DFT results

PET-MAD-S 1.6 (machine-learned potential) run on SrCaAs4 in #12 finished: lowest optical phonon at the zone centre (negative if imaginary) = 54.28 cm⁻¹
PBEsol+SOC run on Pu3Ge in #99 finished: magnetic moment = 0.00 μB per atom
DFT-PBEsol run on TiRh6Al5 in #65 finished: volume = 13.5 Å³ per atom
DFT (LDA) run on Co2NiGe in #123 (remark: doubtful: it relaxed to a cell whose proportions differ from the given one's by over 8%) finished: formation energy = -0.21 eV per atom
DFT-r2SCAN run on CdIr2Ga2 in P4/mbm finished: density = 13.68 g/cm³, mean distance to the nearest neighbour = 2.620 Å, lattice constant a = 7.336 Å, lattice constant c = 2.871 Å, mean distance from the Cd site to its 14 nearest neighbours = 3.003 Å
DFT-r2SCAN run on ScNb2O6 in #4, uniaxially strained by +1% along [100] finished: density of states within about 0.4 eV of the Fermi level = 0.379 states/eV per atom, energy relative to the unstrained cell = 0.509 meV/atom, uniaxial stress, positive in tension = 1.590 GPa
LDA+SOC run on Zr6GaP2 in P-62m finished: density of states within about 0.2 eV of the Fermi level = 0.417 states/eV per atom
DFT-HSE06 run on HfSnW2O10 in #8, lattice parameters set to HfVW2O10 values finished: computed smallest direct gap = 1.628 eV
HSE12s run on Ti2VMo2 in #166 finished: density of states within about 0.2 eV of the Fermi level = 0.958 states/eV per atom
DFT-r2SCAN run on B7AlAs2Sb6 in #6 finished: volume = 18.3 Å³ per atom
DFT-PBEsol run on Lu2ZnNi2 in #71 finished: elastic Debye temperature = 264.9 K
DFT-PBEsol run on Mn3Cu11 in #12 finished: density = 8.713 g/cm³, mean distance to the nearest neighbour = 2.537 Å, lattice constant a = 8.123 Å, lattice constant b = 3.572 Å, lattice constant c = 11.46 Å, β of the conventional cell = 97.83 °
DFT-PBEsol run on YCu2As2 in P-3m1 finished: density = 6.732 g/cm³, mean distance to the nearest neighbour = 2.492 Å, lattice constant a = 4.027 Å, lattice constant c = 6.425 Å, mean distance from the Y site to its 6 nearest neighbours = 2.880 Å
DFT-r2SCAN run on Y2ZnIn in #44 finished: volume = 24.8 Å³ per atom
DD-PBE0 run on C20H17N3O3 in #1, under 1.5 GPa pressure finished: computed smallest direct gap = 5.252 eV
rev-vdW-DF2 run on VTe2 in #160, under 1 GPa pressure finished: lattice constant a = 3.579 Å, lattice constant c = 19.71 Å, density = 6.976 g/cm³, mean distance to the nearest neighbour = 2.691 Å, shortest distance from Te to its first shell of neighbours = 2.688 Å, longest distance from Te to its first shell of neighbours = 2.698 Å
DFT-r2SCAN run on BaYLiSe3 in #63 finished: density = 4.888 g/cm³, mean distance to the nearest neighbour = 2.696 Å, lattice constant a = 4.253 Å, lattice constant b = 14.03 Å, lattice constant c = 10.71 Å, mean distance from the Li site to its 4 nearest neighbours = 2.517 Å
MACE-MPA-0 (machine-learned potential) run on YNiPb2 in Cmcm finished: formation energy = -0.16 eV per atom
DFT-r2SCAN run on BaSiN2 in #122 finished: formation energy = -1.31 eV per atom
DFT-PBEsol run on Sn4Zn4Se7Te in #156 finished: formation energy = -0.38 eV per atom
rev-vdW-DF2 run on VSn2Pt2Se10 in #164 finished: computed band gap = 0.00 eV
DFT-PBEsol run on ZrTa2Fe3 in P4/mmm finished: magnetic moment = 0.32 μB per atom
DFT (LDA) run on Mg2Pb3S4Se in #44 finished: hole mass (harmonic mean over directions) = 1.552 m_e
DFT-r2SCAN run on PdTeSe in Pmn21 finished: lattice constant a = 4.004 Å, lattice constant b = 5.222 Å, lattice constant c = 6.711 Å, density = 7.407 g/cm³, mean distance to the nearest neighbour = 2.625 Å